First-principles data

The (100) surface of In3Ga2As2Sb3 [I-4m2] (6.6 Å film) was studied in DFT-r2SCAN (remark: doubtful: the gap is so narrow that the bands may be crossed or inverted), where its calculated smallest direct gap equals 0.259 eV.

A film with its surfaces parallel to the (100) planes of Au2Ag12In5 (about 13 Å thick (on the ordered crystal's own axes), with Sn for the outermost In) was studied in DFT-PBEsol, where its work function equals 4.4 eV.

Within HISS, the Au3Ag2In(100) surface [No. 59] (7.2 Å film) (remark: doubtful: it includes the strain energy of another functional's geometry) is found to have a surface energy of 0.8 J/m2.

Within DFT-r2SCAN, a film with its surfaces parallel to the (11-20) planes of Pt2Al3 (about 8 Å thick, with Ge for the outermost Al) is found to have a density of states within about 0.2 eV of the Fermi level of 0.325 states/eV per atom.